DFT results

Task: estimate the DFT (LDA) result for PdNi2TaTi2Ge3 in #38 (remark: doubtful: it includes the strain energy of another functional's geometry).
Answer: energy of mixing from Ti2TaPd3Ge3 and Ti2TaNi3Ge3 in the Amm2 structure 3.441 meV/atom